formula & symmetry & system & method & remark & result \\
\hline
α-Zr & P63/mmc & - & vdW-DF-C09 & - & DOS within ~0.4 eV of E$_F$ 1.179 states/eV per atom \\
Li2CaPbBr6 & R3 & - & DFT-PBEsol & - & lowest ω$_{opt}$(Γ) (< 0 if imaginary) 50.19 cm-1; one-third of the trace of the high-frequency dielectric tensor 4.030; directionally averaged long-wavelength refractive index 2.007; birefringence n$_∥$ − n$_⊥$ relative to the optic axis -0.028 \\
monoclinic Mo$_2$VNb$_5$ & C2, #5 & [100] axis strained uniaxially by -1.5% & PET-OMat-S (machine-learned potential) & - & lowest ω$_{opt}$(Γ) (< 0 if imaginary) 144.9 cm-1 \\
monoclinic InTlNa$_2$Cl$_4$ & P2/m, #10 & - & DFT (LDA) & - & harmonic mean of the directional hole effective masses 0.965 mₑ \\
rutile GeO$_2$ & P4$_2$/mnm, #136 & under +1.5% shear between [001] and [100] & DFT (r2SCAN) & - & average nearest-neighbor distance 1.874 Å; shortest Ge–neighbor distance in the first coordination shell 1.874 Å; distance from germanium to the furthest atom in its first coordination sphere 1.909 Å \\
monoclinic FeMnCa$_4$N$_4$ & Cm, #8 & - & DFT-PBEsol & not the ground state & formation enthalpy -0.8 eV/atom \\
Al2ScSn & P4/mmm & - & SOGGA & - & DOS within ~0.2 eV of E$_F$ 0.508 states/eV per atom \\
Cs2HgClBr3 & Immm & +0.5% biaxial strain in the (100) plane & DFT-PBEsol & - & strain energy per atom 0.189 meV/atom; avg. in-plane stress (+ = tension) 0.160 GPa \\
BaSrPd2Ag & C2 & - & vdW-DF-cx & doubtful: it includes the strain energy of another functional's geometry & enthalpy of mixing ΔH$_{mix}$ from the Immm end members Sr$_2$Pd$_2$Ag and Ba$_2$Pd$_2$Ag 4.358 meV/atom \\
orthorhombic VMgO$_3$ & Cmcm, #63 & +1.6% (100) biaxial strain, out-of-plane dimension fixed & DFT (LDA) & - & theoretical energy band gap 0.8 eV \\
rhombohedral ordered Sr$_{0.5}$Ca$_{0.5}$TiO$_3$ & R3, #146 & - & DFT-PBEsol & - & theoretical energy band gap 3.7 eV \\
orthorhombic AlInO$_3$ & Cmc2$_1$, #36 & - & SevenNet-l3i5+D3(BJ) (machine-learned potential) & without LO-TO splitting & highest-frequency Γ mode without LO–TO splitting 783 cm-1 \\
monoclinic Al$_2$CaO$_4$ & P2$_1$/m, #11 & [100] axis strained uniaxially by +2.4% & PET-OMat-S (machine-learned potential) & - & strain energy per atom 6.673 meV/atom; uniaxial stress (tension positive) 8.236 GPa \\
trigonal Zn$_8$SO$_7$ & P3m1, #156 & - & DFT-PBEsol & - & maximum zone-centre vibrational frequency of the computational cell 523.5 cm-1; enthalpy of mixing ΔH$_{mix}$ from the P63mc end members ZnO and ZnS 42.11 meV/atom \\
cubic MgCaGe & F$\bar{4}$3m, #216 & - & DFT (LDA) & - & electron effective mass m* 0.36 mₑ \\
tetragonal Nb$_2$ScSi & P4/mmm, #123 & - & LAK & doubtful & ⟨v$_F$⟩ 3.144 10⁵ m/s \\